Crystal & Symmetry & System & Functional & Remark & Bulk modulus B [GPa] & measured \\
\hline
PtAgCu2 & I-4m2, no. 119 & - & EAM (force field) & - & 139 & - \\
WMo3 & P2/m, no. 10 & - & EAM (force field) & - & 289 & - \\
HfNiGe & F-43m, no. 216 & - & PBE & - & 144 & - \\
MgGeN2 (magnesium germanium nitride) & P3m1, no. 156 & - & r2SCAN & - & 149 & - \\
B2NP & Amm2, no. 38 & - & PET-MAD-S 1.6+D3(BJ) (machine-learned potential) & - & 173 & - \\
Ag (silver) & Fm-3m, no. 225 & - & PBEsol & - & 118 & bulk modulus 102 GPa (cubic, 298 K, adiabatic) \\
NbTaW2 & Cmm2 & - & PBEsol & - & 253 & - \\
W2BSi & P-6m2 & - & PET-MAD-S 1.6 (machine-learned potential) & - & 242 & - \\
Mo2NbCN2 & P3m1, no. 156 & - & PBEsol & - & 358 & - \\
TiIn3N4 & Pm-3m, no. 221 & - & PBEsol & - & 191 & - \\
MgGeO2 & R-3m, no. 166 & - & PBEsol & - & 137 & - \\
half-Heusler LuPdSb & F-43m & - & PET-OMAD-S (machine-learned potential) & - & 90 & - \\
Cd4Te3S & Cm, no. 8 & - & PBEsol & - & 45 & - \\
CoCuAl3 & P3m1, no. 156 & - & MACE-MPA-0 (machine-learned potential) & - & 135 & - \\
NbMo & Pm-3m & - & PBE & - & 216 & - \\
AlBAs2 & R3m, no. 160 & - & PBEsol & - & 90 & - \\
zinc-blende indium phosphide & F-43m, no. 216 & (111) plane strained biaxially by +0.75% & PBEsol & - & 64 & unstrained InP (F-43m): bulk modulus 72.5 GPa \\
Ti3Ni2 & P-3m1 & - & r2SCAN & doubtful & 137 & - \\
K3LiF4 & Pm-3m & - & PBEsol & - & 38 & - \\
BeHgS2 & R3m, no. 160 & uniaxial [0001] strain of +1.2% & PBEsol & - & 69 & - \\
hcp zinc & - & at a pressure of 4 GPa & PBEsol & - & 103 & Zn (hcp, P63/mmc) at ambient pressure: bulk modulus 69.4 GPa (polycrystal, 293 K) \\
SrGaGeH & P3m1, no. 156 & - & PBEsol & - & 53 & - \\
Ti3CdC & Pm-3m, no. 221 & - & PBEsol & - & 158 & - \\
rutile-type iridium oxide & - & at a pressure of 12 GPa & PET-OMAD-S (machine-learned potential) & - & 338 & - \\